DFT (PBEsol) predicts that K2AgIrCl6 (P-3m1) has a static relative permittivity of 9.